First-principles data

ωB97M-V//ωB97X-D3(BJ) run on gas-phase dissociation Ru(dmae) → Ru + dmae, dmae: 2-dimethylaminoethoxo (remark: not checked against measurements; a ground state's spin is unsure; an atom's spin-orbit lowering may be too small) finished: 0 K bond dissociation energy = 3.39 eV
CCSD(T)//ωB97X-D3(BJ) run on gas-phase bond fission of CBr2 yielding CBr + Br (remark: not checked against measurements) finished: 0 K bond dissociation energy = 2.64 eV
CCSD(T)//ωB97X-D3(BJ) run on gas-phase dissociation P(tBu) → P + tBu (remark: not checked against measurements) finished: 0 K bond dissociation energy = 2.37 eV
ωB97M-V//ωB97X-D3(BJ) run on removal of CO from gaseous FeCl(CO)4 to leave FeCl(CO)3 (remark: not checked against measurements; a ground state's spin is unsure) finished: 0 K bond dissociation energy = 0.86 eV
PBE0-D3(BJ)//ωB97X-D3(BJ) run on removal of SH from gaseous Nb(SH)5 to leave Nb(SH)4 (remark: not checked against measurements) finished: 0 K bond dissociation energy = 1.99 eV
r2SCAN-D4//ωB97X-D3(BJ) run on gas-phase dissociation SnCl3(OPh) → SnCl2(OPh) + Cl (remark: not checked against measurements) finished: 0 K bond dissociation energy = 3.26 eV
CCSD(T)//ωB97X-D3(BJ) run on the gas-phase dissociation Ti(NMe2)(OH) → Ti(NMe2) + OH (remark: not checked against measurements; a ground state's spin is unsure) finished: 0 K bond dissociation energy = 5.45 eV
PBE0-D3(BJ)//ωB97X-D3(BJ) run on the gas-phase dissociation HfCl(NH2) → HfCl + NH2 (remark: not checked against measurements; the spin-orbit correction may lower a closed shell slightly too much) finished: 0 K bond dissociation energy = 4.52 eV
B2GP-PLYP-D3(BJ)//ωB97X-D3(BJ) run on the gas-phase dissociation InF2Cl → InF2 + Cl (remark: not checked against measurements) finished: 0 K bond dissociation energy = 3.54 eV
PBE0-D3(BJ)//ωB97X-D3(BJ) run on gas-phase bond fission of AsFBr2 yielding AsBr2 + F (remark: not checked against measurements) finished: 0 K bond dissociation energy = 4.29 eV
PBE0-D3(BJ)//ωB97X-D3(BJ) run on gas-phase bond fission of C2F yielding C2 + F, parent molecule: fluoroethynyl radical (remark: not checked against measurements) finished: 0 K bond dissociation energy = 5.00 eV
ωB97M-V//ωB97X-D3(BJ) run on gas-phase dissociation Ga(NEtMe)3 → Ga(NEtMe)2 + NEtMe (remark: not checked against measurements) finished: 0 K bond dissociation energy = 3.14 eV
CCSD(T)//ωB97X-D3(BJ) run on gas-phase bond fission of MoCl(CO)3 yielding Mo(CO)3 + Cl (remark: not checked against measurements) finished: 0 K bond dissociation energy = 3.59 eV
B2GP-PLYP-D3(BJ)//ωB97X-D3(BJ) run on gas-phase dissociation Si(tBu)Cl2 → SiCl2 + tBu (remark: not checked against measurements) finished: 0 K bond dissociation energy = 1.74 eV
B2GP-PLYP-D3(BJ)//ωB97X-D3(BJ) run on removal of CO from gaseous PtCl2(CO)2 to leave PtCl2(CO) (remark: not checked against measurements) finished: 0 K bond dissociation energy = 1.91 eV
r2SCAN-D4//ωB97X-D3(BJ) run on the gas-phase dissociation Si(NMe2)(OH) → Si(OH) + NMe2 (remark: not checked against measurements) finished: 0 K bond dissociation energy = 3.78 eV
B2GP-PLYP-D3(BJ)//ωB97X-D3(BJ) run on the gas-phase dissociation SbClBr2 → SbBr2 + Cl (remark: not checked against measurements) finished: 0 K bond dissociation energy = 3.25 eV
B2GP-PLYP-D3(BJ)//ωB97X-D3(BJ) run on gas-phase dissociation AuMe(CNMe) → AuMe + CNMe, CNMe: methyl isocyanide (remark: not checked against measurements) finished: 0 K bond dissociation energy = 1.89 eV
r2SCAN-D4//ωB97X-D3(BJ) run on gas-phase reaction Ru(allyl) → Ru + allyl (remark: not checked against measurements; an atom's spin-orbit lowering may be too small) finished: 0 K bond dissociation energy = 2.66 eV
ωB97M-V//ωB97X-D3(BJ) run on gas-phase dissociation TaCl2(NMe2) → TaCl(NMe2) + Cl (remark: not checked against measurements; a ground state's spin is unsure; spin-contaminated) finished: 0 K bond dissociation energy = 4.84 eV
PBE0-D3(BJ)//ωB97X-D3(BJ) run on gas-phase dissociation SnH3(OiPr) → SnH3 + OiPr (remark: not checked against measurements) finished: 0 K bond dissociation energy = 3.15 eV
r2SCAN-D4//ωB97X-D3(BJ) run on gas-phase dissociation IrCp(CO)(SMe2) → IrCp(SMe2) + CO (remark: not checked against measurements; a ground state's spin is unsure) finished: 0 K bond dissociation energy = 3.18 eV
ωB97M-V//ωB97X-D3(BJ) run on the gas-phase dissociation NbF5(NH3) → NbF4(NH3) + F (remark: not checked against measurements) finished: 0 K bond dissociation energy = 5.38 eV
PBE0-D3(BJ)//ωB97X-D3(BJ) run on the gas-phase dissociation CoMe(CO)4 → Co(CO)4 + CH3 (remark: not checked against measurements; the double hybrid and the other functionals disagree) finished: 0 K bond dissociation energy = 1.55 eV